HSE06 predicts that CaZrPI in R3m, No. 160 (remark: doubtful: the average over energy may be far from the value at the Fermi level itself, and can even change the other way) has a density of states within about 0.2 eV of the Fermi level of 0.214 states/eV per atom.
PBEsol gives LaNi4Al2 in I4/mmm a density of states within about 0.2 eV of the Fermi level of 0.613 states/eV per atom.
PBEsol predicts that Ta3W2 in C2/m, No. 12 has a density of states within about 0.2 eV of the Fermi level of 0.815 states/eV per atom, a shear modulus (Hill average) of 77.93 GPa, a Young's modulus (Hill average) of 211.8 GPa, a Poisson's ratio (Hill average) of 0.359, a longitudinal speed of sound in a polycrystal of 4.423 km/s and a transverse speed of sound in a polycrystal of 2.076 km/s. In the lab, Ta0.6W0.4 (alloy, Im-3m) shows a Young's modulus of 290 GPa (polycrystal, powder metallurgy, read from smoothed curve).
PBEsol predicts that CaHgGe in P63mc has a density of states within about 0.2 eV of the Fermi level of 0.112 states/eV per atom and an energy relative to the P63/mmc structure of -49.65 meV/atom.